{"compound": "clean (100) surface of TiN", "system": "full inhibitor layer of bis(dimethylamino)dimethylsilane (bound by SiMe2(NMe2)2 → SiC4H12N* + C2H6N*), 1.78 nm² surface unit cell, packing density 1.1 molecules/nm²", "method": "rev-vdW-DF2//r2SCAN+rVV10", "remark": "r2SCAN+rVV10 missed its lab check on layers' densities and losses", "average ΔE of reaction per molecule [eV]": -1.23, "reaction energy for returning the most weakly bound molecule to the layer [eV]": -1.27}
{"compound": "amorphous HfO2 with 6.7 OH per nm²", "system": "full inhibitor layer of methoxytrimethylsilane (bound by SiMe3(OMe) + H* → SiC3H9* + CH4O), 1.19 nm² cell, 2.5 molecules per nm²", "method": "ωB97M-V//r2SCAN+rVV10", "remark": "r2SCAN+rVV10 missed its lab check on layers' densities and losses; one patch of a glass that a learned potential made", "average ΔE of reaction per molecule [eV]": -0.42, "reaction energy for returning the most weakly bound molecule to the layer [eV]": -0.28}
{"compound": "amorphous Si3N4 with 4.3 F and 4.3 NH per nm²", "system": "full inhibitor layer of butanethiol (bound by BuSH → C4H9S* + H*, opening a bond of the surface), 1.16 nm² cell, 1.7 molecules per nm²", "method": "rev-vdW-DF2//r2SCAN+rVV10", "remark": "r2SCAN+rVV10 missed its lab check on layers' densities and losses; one patch of a glass that a learned potential made; sensitive to the site; the slab has a lower form; this layer may not form", "average ΔE of reaction per molecule [eV]": -1.23, "reaction energy for returning the most weakly bound molecule to the layer [eV]": -1.05}
{"compound": "W(110) (clean surface)", "system": "full inhibitor layer of trichloro(propyl)silane (bound by Si(nPr)Cl3 → SiC3H7* + 3 Cl*), 1.48 nm² surface unit cell, packing density 1.3 molecules/nm²", "method": "optB88-vdW//r2SCAN+rVV10", "remark": "r2SCAN+rVV10 missed its lab check on layers' densities and losses", "average ΔE of reaction per molecule [eV]": -4.71, "reaction energy for returning the most weakly bound molecule to the layer [eV]": -4.79}
{"compound": "Cu(111) (clean surface)", "system": "full inhibitor layer of pyridine (bound by pyridine → C5H4N* + ½ H2), 1.48 nm² surface unit cell, packing density 4.7 molecules/nm²", "method": "optB88-vdW//r2SCAN+rVV10", "remark": "r2SCAN+rVV10 missed its lab check on layers' densities and losses; the full layer is unfavourable at 200 °C and 100 Pa", "average ΔE of reaction per molecule [eV]": -0.15, "reaction energy for returning the most weakly bound molecule to the layer [eV]": -0.11}
{"compound": "amorphous SiO2 film surface with an areal OH density of 4.1/nm²", "system": "full inhibitor layer of FC6H4NH2 (bound by FC6H4NH2 + OH* → C6H5NF* + H2O), 1.45 nm² surface unit cell, packing density 3.4 molecules/nm²", "method": "rev-vdW-DF2//r2SCAN+rVV10", "remark": "r2SCAN+rVV10 missed its lab check on layers' densities and losses; one patch of a glass that a learned potential made; the full layer is unfavourable at 200 °C and 100 Pa; the slab has a lower form; this layer may not form", "average ΔE of reaction per molecule [eV]": 0.18, "reaction energy for returning the most weakly bound molecule to the layer [eV]": 0.29}
{"compound": "Ru(0001) (clean surface)", "system": "full inhibitor layer of chlorotrimethylsilane (bound by SiMe3Cl → SiC3H8Cl* + ½ H2), 1.57 nm² surface unit cell, packing density 1.9 molecules/nm²", "method": "RPBE//r2SCAN+rVV10", "remark": "r2SCAN+rVV10 missed its lab check on layers' densities and losses; a denser layer of further products may form; a molecule has in effect broken; another form might fill its gaps", "average ΔE of reaction per molecule [eV]": 0.70}
{"compound": "OH- and H-passivated Si(100)-(2×1) with one of each on every dimer and the OH groups lined up on a single side of the row", "system": "full inhibitor layer of (dimethylamino)trimethylsilane (bound by SiMe3(NMe2) + H* → SiC3H9* + C2H7N), 1.18 nm² surface unit cell, packing density 3.4 molecules/nm²", "method": "HSE06-D3(BJ)//r2SCAN+rVV10", "remark": "r2SCAN+rVV10 missed its lab check on layers' densities and losses", "average ΔE of reaction per molecule [eV]": -0.99, "reaction energy for returning the most weakly bound molecule to the layer [eV]": -1.06}
{"compound": "Mo(110) (clean surface)", "system": "full inhibitor layer of benzoic acid (bound by PhCOOH → C7H5O2* + ½ H2), 1.54 nm² surface unit cell, packing density 2.0 molecules/nm²", "method": "RPBE//r2SCAN+rVV10", "remark": "r2SCAN+rVV10 missed its lab check on layers' densities and losses", "average ΔE of reaction per molecule [eV]": -1.90, "reaction energy for returning the most weakly bound molecule to the layer [eV]": -2.30}
{"compound": "amorphous Al2O3 film surface with an areal OH density of 7.2/nm²", "system": "full inhibitor layer of 1,2-ethanedithiol (bound by ethanedithiol + OH* → C2H5S2* + H2O), 1.11 nm² surface unit cell, packing density 2.7 molecules/nm²", "method": "r2SCAN+rVV10", "remark": "this method missed its lab check on layers' densities and losses; one patch of a glass that a learned potential made; the full layer is unfavourable at 200 °C and 100 Pa; the slab has a lower form", "average ΔE of reaction per molecule [eV]": -0.12, "reaction energy for returning the most weakly bound molecule to the layer [eV]": 0.14}